Calculated properties

crystal & system & theory & remark & result \\
\hline
amorphous In-Zn oxide (In:Zn = 1:3) & O atom (of a hydroxyl; neighbours Zn at 1.94 Å (which has 4 O), In at 2.06 Å (6 O); H at 0.999 Å; 1.0 Å from the defect) at interstitial H (charge +1; as a hydroxyl; nearest metals Zn at 2.3 Å, Zn at 2.5 Å, In at 2.6 Å, In at 2.9 Å and Zn at 2.9 Å) & r2SCAN with a full core hole & such values missed their lab check; a learned potential made the glass; includes a lasting rearrangement of the glass & change in oxygen K-edge X-ray absorption onset energy from that of the same atom without the defect 1.80 eV; shift of the intensity-weighted mean energy of the O K-edge absorption vs. the same atom with the defect absent 1.02 eV \\
low quartz (silica) & substitutional Hf impurity at the Si site neighboring a substitutional S impurity at the O site, charge +3, spin 1/2, about C1 symmetry, nucleus: O with 1 S at 1.58 Å and 1 Si at 1.74 Å, 1.58 Å from the atom with the most spin & r2SCAN on HSE06 geometries & - & ¹⁷O quadrupole coupling constant -9.61 MHz; site spin magnetisation (Voronoi-cell integration) 0.175 electrons \\
Pt_W substitutional defect in amorphous W50Si20N30 & average over sites & RPBE on r2SCAN geometries & not checked against measurements; a learned potential made the glass & energy of substitution with Pt and W chemical potentials taken from the bulk elements 0.41 eV \\
bare β-Ga2O3(010) & ordered monolayer of the amine C6H7N (R-NH2 → RNH2*, R = phenyl), grafting density 2.91 molecules/nm², 2 per simulation cell & rev-vdW-DF2 & this kind of calculation missed its lab check; such changes were mostly too negative & WF shift vs. uncoated substrate (flat-band vacuum-level step) -1.48 eV \\